- Al(CH3CH(CH3)O)(CH3)2 + CH3OH → Al(CH3O)(CH3)2 + CH3CH(CH3)OH (gas phase): ωB97X-D3(BJ) length of the reacting Al–O bond in the first reactant 1.70 Å, Al–O Mayer bond order in the first reactant (reacting bond) 1.14, Al partial charge in the first reactant (Hirshfeld scheme) 0.61 e, bond distance d(H–O) (reactant 2, reacting bond) 0.96 Å, Mayer bond order of the second reactant's reacting hydrogen–oxygen bond 0.98
- intermediate of the gas-phase ligand exchange Ir(acac)(cod) + AlI3 → Ir(cod)I + Al(acac)I2, singlet, with both the old and the new bonds; acac: acetylacetonate, cod: 1,5-cyclooctadiene: ωB97X-D3(BJ) Al–O distance (bond formed in the reaction) 1.75 Å, Al-O MBO (bond formed on reaction) 0.87